Within LDA, the manganese iron gold carbide Mn3FeAu2C2 (space group Pm) is found to have a DOS within ~0.4 eV of EF of 0.670 states/eV per atom, a spin polarisation near the Fermi level of -27.02 % and a largest atomic spin magnetic moment of 2.481 μB. Within SevenNet-l3i5 (machine-learned potential), ordered Cs2ZnSn0.5Si0.5 (space group Amm2) (remark: doubtful: it relaxed to a cell whose proportions differ from the given one's by over 8%) is found to have a mean atomic volume of 42.3 Å^3/atom.